Computed values

Formula; System; Functional; Remark; Result
V_Ga + H near the interface of an amorphous Al₂O₃ film on amorphous InGaZnO₄; d_int = 2.2 Å (in a-InGaZnO₄, from interface #1); HISS; "one site in one model; includes a wider rearrangement of the stack; the passivant doesn't stay bonded at the defect; its depth differs with its charge; not checked against measurements"; "binding energy (positive if bound) relative to a free H atom (charge +3 before and after) 4.20 eV; binding energy (positive if bound) relative to a free H atom (charge +2 before and after) 5.07 eV; binding energy (positive if bound) relative to a free H atom (charge +1 before and after) 4.36 eV; binding energy (positive if bound) relative to a free H atom (Fermi level at mid-gap of amorphous InGaZnO4) 4.73 eV"
nitrogen on the oxygen site with added hydrogen near the interface of a-HfO₂ on a-InGaZn₄O₇; d_int = 0.5 Å (in a-InGaZn₄O₇, from interface #1); HSE06; "one site in one model; its depth differs with its charge; the passivant doesn't stay bonded at the defect; a nearby site is lower; a lower state of another sort isn't counted; includes a wider rearrangement of the stack; not checked against measurements"; "binding energy (positive if bound) relative to a free H atom (Fermi level at the VBM of amorphous InGaZn4O7) 7.46 eV; binding energy (positive if bound) relative to a free H atom (Fermi level at mid-gap of amorphous InGaZn4O7) 4.98 eV"
vacant O site with hydrogen introduced, located close to where amorphous Al₂O₃ meets the (001) face of bixbyite In₂O₃; depth into In₂O₃ (bixbyite) from interface 1: 4.7 Å; HSE06; "one site in one model; the passivant doesn't stay bonded at the defect; not checked against measurements"; binding energy (positive if bound) relative to a free H atom (charge +2 before and after) 1.77 eV
Ge dangling bond (backed by two Si and one Ge) with added H near the interface of SiO2 on relaxed Si0.5Ge0.5(001); 0.5 Å from interface 2 on the Si₀.₅Ge₀.₅ side; HISS; "one site in one model; a lower structure may be missing; the same calculation in HSE06 missed its lab check"; "binding energy (positive if bound) relative to a free H atom (charge 0 before and after) 3.36 eV; binding energy (positive if bound) relative to a free H atom (Fermi level at the VBM of Si0.5Ge0.5) 3.36 eV; binding energy (positive if bound) relative to a free H atom (Fermi level at mid-gap of Si0.5Ge0.5) 3.21 eV; binding energy (positive if bound) relative to a free H atom (Fermi level at the CBM of Si0.5Ge0.5) 2.62 eV"
Ge dangling bond (backed by three Ge) with added H near the interface of nitrided GeO2 on Ge(001); distance from interface 2 into the Ge: 0.9 Å; r²SCAN; "one site in one model; a lower structure may be missing; not checked against measurements"; "binding energy (positive if bound) relative to a free H atom (charge 0 before and after) 2.91 eV; binding energy (positive if bound) relative to a free H atom (Fermi level at the VBM of Ge) 2.77 eV; binding energy (positive if bound) relative to a free H atom (Fermi level at mid-gap of Ge) 2.64 eV; binding energy (positive if bound) relative to a free H atom (Fermi level at the CBM of Ge) 2.51 eV"
O vacancy with added H near the amorphous HfO₂/amorphous InGa₃Zn₂O₈ interface; d_int = 0.2 Å (in a-HfO₂, from interface #1); r²SCAN; "one site in one model; includes a wider rearrangement of the stack; a lower structure may be missing; the passivant doesn't stay bonded at the defect; its depth differs with its charge; not checked against measurements"; "binding energy (positive if bound) relative to a free H atom (Fermi level at the VBM of amorphous InGa3Zn2O8) 5.01 eV; binding energy (positive if bound) relative to a free H atom (Fermi level at mid-gap of amorphous InGa3Zn2O8) 4.16 eV; binding energy (positive if bound) relative to a free H atom (Fermi level at the CBM of amorphous InGa3Zn2O8) 3.30 eV"
In dangling bond (backed by two P and one O) with added H near the interface of Al2O3 on In-terminated InP(001); 0.4 Å beneath interface 1 in InP, upper cation-terminated (001) InP–Al₂O₃ interface; r²SCAN; "one site in one model; a lower structure may be missing; not checked against measurements"; "binding energy (positive if bound) relative to a free H atom (charge 0 before and after) 2.82 eV; binding energy (positive if bound) relative to a free H atom (Fermi level at the CBM of InP) 2.82 eV"
O vacancy with added H near the Al₂O₃/Si(001) interface; 0.2 Å into the amorphous Al2O3 from interface 1, the upper (001) face of Si against Al2O3; HISS; "one site in one model; its depth differs with its charge; not checked against measurements"; binding energy (positive if bound) relative to a free H atom (Fermi level at the CBM of Si) 1.76 eV
O vacancy with added H near the interface of orthorhombic Hf0.5Zr0.5O2(100) on amorphous SiO2; 0.3 Å from interface 1, on the orthorhombic Hf₀.₅Zr₀.₅O₂ side; HSE06; "one site in one model; not checked against measurements"; "binding energy (positive if bound) relative to a free H atom (charge +1 before and after) 3.57 eV; binding energy (positive if bound) relative to a free H atom (charge 0 before and after) 1.66 eV"
aluminum on the zinc site with added hydrogen near the interface of a-Al₂O₃ on a-InGaZn₄O₇; d_int = 0.1 Å (in a-InGaZn₄O₇, from interface #1); HISS; "one site in one model; the passivant doesn't stay bonded at the defect; not checked against measurements"; binding energy (positive if bound) relative to a free H atom (charge +1 before and after) -0.19 eV
N_O with an additional H near the a-SiO₂/a-InGaZnO₄ interface, model 2; d_int = 1.5 Å (in a-InGaZnO₄, from interface #1); HSE06; "one site in one model; the passivant doesn't stay bonded at the defect; a nearby site is lower; a lower state of another sort isn't counted; includes a wider rearrangement of the stack; an unsure charge correction; its depth differs with its charge; not checked against measurements"; binding energy (positive if bound) relative to a free H atom (Fermi level at mid-gap of amorphous InGaZnO4) 4.61 eV
tin on the gallium site with added hydrogen near the interface of a-Al₂O₃ on a-InGa₃Zn₂O₈; d_int = 0.7 Å (in a-InGa₃Zn₂O₈, from interface #1); HISS; "one site in one model; includes a wider rearrangement of the stack; not checked against measurements"; binding energy (positive if bound) relative to a free H atom (Fermi level at the CBM of amorphous InGa3Zn2O8) 2.75 eV
an O dangling bond (backed by one Si) with added H near the interface of SiO2 on Si(001) (model 3); 5.4 Å into the amorphous SiO2 from interface 1; HISS; "one site in one model; a lower structure may be missing; the same calculation in HSE06 missed its lab check"; "binding energy (positive if bound) relative to a free H atom (charge 0 before and after) 5.45 eV; binding energy (positive if bound) relative to a free H atom (Fermi level at the VBM of Si) 5.45 eV; binding energy (positive if bound) relative to a free H atom (Fermi level at mid-gap of Si) 4.92 eV; binding energy (positive if bound) relative to a free H atom (Fermi level at the CBM of Si) 4.22 eV"
a Si dangling bond (backed by three O) with added H near the interface of SiO2 on Si0.75Ge0.25(110) strained to Si; 4.3 Å into the amorphous SiO2 from interface 2; HISS; "one site in one model; a lower structure may be missing; the same calculation in HSE06 missed its lab check"; "binding energy (positive if bound) relative to a free H atom (charge 0 before and after) 4.32 eV; binding energy (positive if bound) relative to a free H atom (Fermi level at the VBM of Si0.75Ge0.25) 3.53 eV; binding energy (positive if bound) relative to a free H atom (Fermi level at mid-gap of Si0.75Ge0.25) 4.11 eV; binding energy (positive if bound) relative to a free H atom (Fermi level at the CBM of Si0.75Ge0.25) 4.32 eV"
an O dangling bond (backed by one Si) with added H near the interface of SiO2 on the polar faces of 4H-SiC; 3.3 Å into the amorphous SiO2 from interface 1, the Si face, (0001), of 4H-SiC against SiO2; HSE06; "one site in one model; a lower structure may be missing; this method missed its lab check"; "binding energy (positive if bound) relative to a free H atom (charge 0 before and after) 5.54 eV; binding energy (positive if bound) relative to a free H atom (Fermi level at the VBM of 4H-SiC) 5.54 eV; binding energy (positive if bound) relative to a free H atom (Fermi level at mid-gap of 4H-SiC) 5.06 eV; binding energy (positive if bound) relative to a free H atom (Fermi level at the CBM of 4H-SiC) 3.49 eV"
O vacancy with added H near the interface of amorphous HfO2 on monolayer WSe2; d_int = 2.0 Å (in a-HfO₂, from interface #1); HSE06+D3(BJ); "one site in one model; not checked against measurements"; binding energy (positive if bound) relative to a free H atom (charge +1 before and after) 3.81 eV
O vacancy with added H near the amorphous HfO₂/amorphous In₃GaZn₂O₈ interface; d_int = 1.2 Å (in a-In₃GaZn₂O₈, from interface #1); HSE06; "one site in one model; the defect moves or rebonds away from this site; a lower structure may be missing; the passivant doesn't stay bonded at the defect; not checked against measurements"; "binding energy (positive if bound) relative to a free H atom (charge +2 before and after) 2.03 eV; binding energy (positive if bound) relative to a free H atom (Fermi level at mid-gap of amorphous In3GaZn2O8) 2.03 eV; binding energy (positive if bound) relative to a free H atom (Fermi level at the CBM of amorphous In3GaZn2O8) 2.91 eV"
a Si dangling bond (backed by two Si and one O) with added H near the interface of HfO2/SiO2 on Si(001) (model 2); 0.6 Å into the Si from interface 1, the upper (001) face of Si against SiO2; HSE06; "one site in one model; a lower structure may be missing; this method missed its lab check"; "binding energy (positive if bound) relative to a free H atom (charge 0 before and after) 3.64 eV; binding energy (positive if bound) relative to a free H atom (Fermi level at the VBM of Si) 3.40 eV; binding energy (positive if bound) relative to a free H atom (Fermi level at mid-gap of Si) 3.64 eV; binding energy (positive if bound) relative to a free H atom (Fermi level at the CBM of Si) 3.61 eV"
an O vacancy with added H near the interface of amorphous Al2O3 on amorphous In3GaZn2O8; 0.6 Å into the amorphous In3GaZn2O8 from interface 2; r²SCAN; "one site in one model; a lower structure may be missing; the passivant doesn't stay bonded at the defect; not checked against measurements"; "binding energy (positive if bound) relative to a free H atom (Fermi level at the VBM of amorphous In3GaZn2O8) 4.11 eV; binding energy (positive if bound) relative to a free H atom (Fermi level at mid-gap of amorphous In3GaZn2O8) 3.52 eV"
Ga dangling bond (backed by three N) with added H near the interface of SiO2 on the polar faces of GaN; 0.7 Å from the SiO₂/Ga-face GaN(0001) interface (interface 1), on the GaN side; HISS; "one site in one model; a lower structure may be missing; the passivant doesn't stay bonded at the defect; the defect moves or rebonds away from this site; its depth differs with its charge; not checked against measurements"; binding energy (positive if bound) relative to a free H atom (Fermi level at the VBM of GaN) 3.93 eV
Ga dangling bond (backed by three N) with added H near the interface of SiO2 on the polar faces of Al0.25Ga0.75N; 0.5 Å into Al₀.₂₅Ga₀.₇₅N from its metal-face (0001) plane, which forms interface 1 with SiO₂; HSE06; "one site in one model; a lower structure may be missing; a nearby site is lower; a lower state of another sort isn't counted; not checked against measurements"; binding energy (positive if bound) relative to a free H atom (charge +1 before and after) 1.03 eV
Si dangling bond (backed by two Si and one Ge) with added H near the interface of HfO2/SiO2 on Si0.75Ge0.25(001) strained to Si; 0.5 Å inside Si₀.₇₅Ge₀.₂₅ from interface 1, the top Si₀.₇₅Ge₀.₂₅ (001) surface capped by SiO₂; HISS; "one site in one model; a lower structure may be missing; the same calculation in HSE06 missed its lab check"; "binding energy (positive if bound) relative to a free H atom (charge 0 before and after) 3.52 eV; binding energy (positive if bound) relative to a free H atom (Fermi level at the VBM of Si0.75Ge0.25) 3.52 eV; binding energy (positive if bound) relative to a free H atom (Fermi level at mid-gap of Si0.75Ge0.25) 3.52 eV; binding energy (positive if bound) relative to a free H atom (Fermi level at the CBM of Si0.75Ge0.25) 3.24 eV"
an N dangling bond (backed by three Al) with added H near the interface of Al2O3 on Al0.25Ga0.75N(0001); 1.3 Å into the Al0.25Ga0.75N from interface 2, the N face, (000-1), of Al0.25Ga0.75N against Al2O3; HISS; "one site in one model; a lower structure may be missing; not checked against measurements"; "binding energy (positive if bound) relative to a free H atom (charge 0 before and after) 4.84 eV; binding energy (positive if bound) relative to a free H atom (Fermi level at the VBM of Al0.25Ga0.75N) 3.65 eV; binding energy (positive if bound) relative to a free H atom (Fermi level at mid-gap of Al0.25Ga0.75N) 4.51 eV; binding energy (positive if bound) relative to a free H atom (Fermi level at the CBM of Al0.25Ga0.75N) 2.21 eV"
O vacancy with added H near the amorphous HfO₂/amorphous InGaZnO₄ interface; d_int = 1.9 Å (in a-HfO₂, from interface #1); HSE06; "one site in one model; includes a wider rearrangement of the stack; a lower structure may be missing; the passivant doesn't stay bonded at the defect; not checked against measurements"; "binding energy (positive if bound) relative to a free H atom (Fermi level at the VBM of amorphous InGaZnO4) 6.59 eV; binding energy (positive if bound) relative to a free H atom (Fermi level at mid-gap of amorphous InGaZnO4) 5.27 eV; binding energy (positive if bound) relative to a free H atom (Fermi level at the CBM of amorphous InGaZnO4) 3.96 eV"
gallium on the indium site with added hydrogen near the interface of a-HfO₂ on a-In₂O₃; d_int = 3.1 Å (in a-In₂O₃, from interface #1); HSE06; "one site in one model; not checked against measurements"; "binding energy (positive if bound) relative to a free H atom (charge +2 before and after) 3.52 eV; binding energy (positive if bound) relative to a free H atom (charge +1 before and after) 4.90 eV; binding energy (positive if bound) relative to a free H atom (Fermi level at the VBM of amorphous In2O3) 5.65 eV; binding energy (positive if bound) relative to a free H atom (Fermi level at mid-gap of amorphous In2O3) 4.63 eV; binding energy (positive if bound) relative to a free H atom (Fermi level at the CBM of amorphous In2O3) 3.92 eV"
a Si dangling bond (backed by two O and one Ge) with added H near the interface of SiO2 on Ge(001); 1.1 Å into the amorphous SiO2 from interface 2; r²SCAN; "one site in one model; a nearby site is lower; a lower state of another sort isn't counted; a lower structure may be missing; the same calculation in HSE06 missed its lab check"; binding energy (positive if bound) relative to a free H atom (charge 0 before and after) 3.77 eV
trivalent Si (bonded to one Ge, one O and one Si) with added H near the interface of the HfO₂/SiO₂ gate dielectric with strained Si₀.₅Ge₀.₅(001) lattice-matched to Si; lower Si₀.₅Ge₀.₅ (001) face against SiO₂, interface 4, 0.4 Å into Si₀.₅Ge₀.₅; HSE06; "one site in one model; a lower structure may be missing; this method missed its lab check"; "binding energy (positive if bound) relative to a free H atom (charge 0 before and after) 3.64 eV; binding energy (positive if bound) relative to a free H atom (Fermi level at the VBM of Si0.5Ge0.5) 3.64 eV; binding energy (positive if bound) relative to a free H atom (Fermi level at mid-gap of Si0.5Ge0.5) 3.64 eV; binding energy (positive if bound) relative to a free H atom (Fermi level at the CBM of Si0.5Ge0.5) 3.41 eV"
Ga dangling bond (backed by two As and one O) with added H near the interface of Al2O3 on cation-terminated In0.5Ga0.5As(001); 0.4 Å beneath interface 1 in In₀.₅Ga₀.₅As, upper cation-terminated (001) In₀.₅Ga₀.₅As–Al₂O₃ interface; HSE06; "one site in one model; a lower structure may be missing; not checked against measurements"; "binding energy (positive if bound) relative to a free H atom (charge 0 before and after) 3.06 eV; binding energy (positive if bound) relative to a free H atom (Fermi level at the VBM of In0.5Ga0.5As) 2.22 eV; binding energy (positive if bound) relative to a free H atom (Fermi level at mid-gap of In0.5Ga0.5As) 2.48 eV; binding energy (positive if bound) relative to a free H atom (Fermi level at the CBM of In0.5Ga0.5As) 2.73 eV"
N DB (two Si backbonds) + H near the Si₂N₂O/Si(001) interface; d_int = 4.6 Å (in a-Si₂N₂O, from interface #1); r²SCAN; "one site in one model; a lower structure may be missing; not checked against measurements"; "binding energy (positive if bound) relative to a free H atom (Fermi level at the VBM of Si) 4.04 eV; binding energy (positive if bound) relative to a free H atom (Fermi level at mid-gap of Si) 3.66 eV; binding energy (positive if bound) relative to a free H atom (Fermi level at the CBM of Si) 3.28 eV"